Calculated properties

Formula; Symmetry; Method; Result
Li2CuF5; C2/c; r2SCAN shifted to the HSE06 gap; "n (λ = 589 nm, E at 11° to a) 1.63; refractive index along the b axis at 589 nm 1.66; refractive index at 589 nm at 11° to the c axis 1.69"
Zn4AgMn; P4/mmm, tetragonal; r2SCAN; "zz component of the Mn electric-field-gradient tensor in its principal axis system 0.91 ×10²¹ V/m²; EFG asymmetry parameter η at the Mn site 0.00; absolute value of the nuclear quadrupole coupling constant of manganese 7.23 MHz; highest pure quadrupole resonance frequency of manganese 2.17 MHz; zz component of the Ag electric-field-gradient tensor in its principal axis system 3.43 ×10²¹ V/m²; EFG asymmetry parameter η at the Ag site 0.00"
KEuPS4; P21/m; r2SCAN+rVV10; "ΔE_hull 0.0 meV per atom; E_coh 4.10 eV atom⁻¹; density ρ 3.34 g/cm^3"
Cr2O3F; Imma, orthorhombic; r2SCAN+U; computed band gap of the insulating spin channel 3.56 eV